Simulation summary

Crystal	Symmetry	Case	Functional	Remark	Isotropic ¹¹B hyperfine coupling a [MHz]	Axial ¹¹B hyperfine coupling b (A∥ = a + 2b) [MHz]	Quadrupole coupling eQVzz/h of ¹¹B [MHz]	Net spin on the atom (in its Voronoi cell) [electrons]
h-BN	P63/mmc	Si on B's site next to a vacancy of B, at the measured lattice, charge -1, spin 1/2, about C1 symmetry, nucleus: B with 3 N at 1.40 to 1.47 Å, 1.4 Å from the atom with the most spin	PBEsol on HSE06 geometries	-	-4.10	4.03	3.28	0.002
4H-SiC	P63mc	B on C's site next to Ge on Si's site, 4H polytype, charge +1, spin 1, on the hexagonal site of Si and the quasi-cubic site of C, about C1 symmetry, nucleus: B with 3 Si at 1.93 to 2.00 Å and 1 Ge at 2.04 Å, part of the defect and with the most spin	PBEsol on HSE06 geometries	the ground state is unsure	8.16	-6.86	-1.44	0.393